r²SCAN predicts that AuIrO4 (P2/m) (remark: the magnetic order is undecided) has a largest atomic moment of 0.16 μB, a magnetisation of 0.00 T, a size of the spin polarisation at Fermi level of 0.00 % and a lead of parallel spins over the best other order of -4 meV per magnetic atom.